DFT results

crystal, space group, functional, remark, ω_max(Γ) [1/cm]
CdHg4S3Te2, R3m, N12, without LO-TO splitting, 267